With r2SCAN+U, we obtain for tetragonal Mn2ZrGe4O12 (#125) an occupation n_3d per Mn atom of 5.2, a Mn 3d-band center vs. VBM (occupied states) of -2.47 eV, an occupation n_4d per Zr atom of 1.7, a Zr 4d-band center vs. VBM (occupied states) of -5.00 eV, an occupation n_4s per Ge atom of 0.5 and a Ge 4s-band center vs. VBM (occupied states) of -8.96 eV.
Calculations on Ca2NiAgN (P4/mmm) with DFT-r2SCAN yield an optical reflectivity R at 450 nm of 45 %, an optical reflectivity R at 550 nm of 48 %, an optical reflectivity R at 633 nm of 52 % and an optical reflectivity R at 650 nm of 52 %.
With DFT-HSE06, we obtain for trigonal BaTaTeO6 (#163) a calculated energy gap including spin-orbit interaction of 0.00 eV.
Calculations on monoclinic Ba2PbThO6 (#14) with r2SCAN shifted to the HSE06 gap yield a static refractive index n(0) of 2.05, an ε_inf of 4.20, a refractive index n (λ = 589 nm) of 2.10, a long-wavelength birefringence of 0.017, a Δn(589 nm) of 0.018 and a reciprocal dispersive power of 25.
With r2SCAN+rVV10 shifted to the HSE06 gap, we obtain for monoclinic Rb3Nb2AsSe11 (#9) a static refractive index n(0) of 2.71, an ε_inf of 7.36, a refractive index n (λ = 589 nm) of 3.24, a long-wavelength birefringence of 0.387, a Δn(589 nm) of 0.640 and a lowest photon energy with direct absorption coefficient α_dir ≥ 1 μm⁻¹ of 2.02 eV.
With r2SCAN+rVV10, we obtain for LiIn2NpCl6 (C2/m) a shortest Li–Cl bond length of 2.51 Å, a shortest Np–Cl bond length of 2.71 Å and a shortest In–Cl bond length of 3.10 Å.
Calculations on monoclinic Y2NiGe2 (#12) with DFT-r2SCAN yield a volume of 19.7 Å^3/atom.
With r2SCAN+U, we obtain for CaBiMnO5 (P21/c) a ⟨q_Bader⟩(Ca) of 1.64 e, a ⟨q_Bader⟩(Bi) of 1.96 e, a ⟨q_Bader⟩(Mn) of 1.99 e and a ⟨q_Bader⟩(O) of -1.12 e.
With DFT-HSE06, we obtain for tetragonal Rb2SeI2Br4 (#87) a calculated band gap Eg of 1.88 eV.
Calculations on SbSiSe3 (R-3) with r2SCAN+rVV10 yield a valence-band separation Ev1 − Ev2 of 0.98 eV.
Calculations on HfZr2Fe4As4 (Pm) with DFT-r2SCAN yield a ⟨q_Bader⟩(Hf) of 1.58 e, a ⟨q_Bader⟩(Zr) of 1.48 e, a ⟨q_Bader⟩(Fe) of 0.14 e and a ⟨q_Bader⟩(As) of -1.27 e.
With DFT-r2SCAN, we obtain for orthorhombic Sc3RhN (#63) a ⟨q_Bader⟩(Sc) of 1.45 e, a ⟨q_Bader⟩(Rh) of -2.36 e and a ⟨q_Bader⟩(N) of -2.00 e.
With DFT-r2SCAN, we obtain for tetragonal FeCo2AuN (#123) a Fe 3d partial density of states at the Fermi level per eV per Fe atom of 0.69, a Co 3d partial density of states at the Fermi level per eV per Co atom of 0.79, an Au 5d partial density of states at the Fermi level per eV per Au atom of 0.15 and a N 2p partial density of states at the Fermi level per eV per N atom of 0.12.
With r2SCAN+U+rVV10, we obtain for RbKCo2Br6 (C2/c) a volume of 33.7 Å^3/atom.
With DFT-r2SCAN, we obtain for tetragonal Ba2LaNb5O15 (#127) an occupation n_5p per Ba atom of 5.9, a normalized first moment of the occupied Ba 5p projected density of states about EF of -14.11 eV, an occupation n_5d per La atom of 1.1, a normalized first moment of the occupied La 5d projected density of states about EF of -6.00 eV, an occupation n_4f per La atom of 0.2 and a normalized first moment of the occupied La 4f projected density of states about EF of -4.56 eV.
Calculations on trigonal FrRb2Br3 (#164) with r2SCAN+rVV10 yield a calculated band gap Eg of 4.60 eV.